Computed values

Formula & Symmetry & Method & Result \\
\hline
ordered Hg0.5Cd0.5S & I-42d, no. 122 & r²SCAN + SOC & valence-band spin splitting 0.00 meV; spin splitting Δ_CB 0.00 meV; linear spin-splitting coefficient of the conduction band 0.05 eV Å \\
AsP3 & Cm, no. 8 & r²SCAN + SOC & valence-band spin splitting 0.00 meV; spin splitting Δ_CB 23 meV \\
Ra2HgO2Br2 & C2/m & r²SCAN + SOC & valence-band spin splitting 0.00 meV; linear-in-k valence-band spin-splitting parameter 0.00 eV Å; spin splitting Δ_CB 0.00 meV; linear spin-splitting coefficient of the conduction band 0.00 eV Å \\
strontium indium sulfide (SrIn2S4) & Cmcm, no. 63 & r²SCAN + SOC & valence-band spin splitting 0.00 meV; linear-in-k valence-band spin-splitting parameter 0.00 eV Å; spin splitting Δ_CB 0.00 meV; linear spin-splitting coefficient of the conduction band 0.00 eV Å \\
Br4MgNaRb & P21/m, no. 11 & r²SCAN + SOC & valence-band spin splitting 0.00 meV; linear-in-k valence-band spin-splitting parameter 0.00 eV Å; spin splitting Δ_CB 0.00 meV; linear spin-splitting coefficient of the conduction band 0.00 eV Å \\
Ba2GeO2S2 & P21/m, no. 11 & r²SCAN + SOC & valence-band spin splitting 0.00 meV; linear-in-k valence-band spin-splitting parameter 0.00 eV Å; spin splitting Δ_CB 0.00 meV; linear spin-splitting coefficient of the conduction band 0.00 eV Å \\
Li2V2O3(PO4)2 & P21212 & r²SCAN + SOC & valence-band spin splitting 0.00 meV; spin splitting Δ_CB 0.00 meV \\
SbSF & Pnma & r²SCAN + SOC & valence-band spin splitting 0.00 meV; linear-in-k valence-band spin-splitting parameter 0.00 eV Å; spin splitting Δ_CB 0.00 meV; linear spin-splitting coefficient of the conduction band 0.00 eV Å \\
CaMoN3 & C2/m, no. 12 & r²SCAN + SOC & valence-band spin splitting 0.00 meV; linear-in-k valence-band spin-splitting parameter 0.00 eV Å; spin splitting Δ_CB 0.00 meV; linear spin-splitting coefficient of the conduction band 0.00 eV Å \\
Br5Pb2Rb & I4/mcm, no. 140 & r²SCAN + SOC & valence-band spin splitting 0.00 meV; linear-in-k valence-band spin-splitting parameter 0.00 eV Å; spin splitting Δ_CB 0.00 meV; linear spin-splitting coefficient of the conduction band 0.00 eV Å \\
AuITe & P21/c, no. 14 & r²SCAN + SOC & valence-band spin splitting 0.00 meV; linear-in-k valence-band spin-splitting parameter 0.00 eV Å; spin splitting Δ_CB 0.00 meV; linear spin-splitting coefficient of the conduction band 0.00 eV Å \\
C26H16F8P2 & P-1, no. 2 & r²SCAN + SOC & valence-band spin splitting 0.00 meV; linear-in-k valence-band spin-splitting parameter 0.00 eV Å; spin splitting Δ_CB 0.00 meV; linear spin-splitting coefficient of the conduction band 0.00 eV Å \\